| Crystal | Symmetry | Case | Functional | Result |
|---|---|---|---|---|
| MnS2 | P-3m1 | +3.6% biaxial strain in the (0001) plane, other dimensions held | LDA | magnetic moment 0.87 μB per atom |
| Co1 Ge1 Ti1 | P-62m, no. 189 | - | r²SCAN | electronic DOS in a window of about ±0.2 eV centered on the Fermi energy 0.604 states/eV per atom; spin polarization ratio near the Fermi energy 17.60 %; max. atomic spin moment ms 0.552 μB |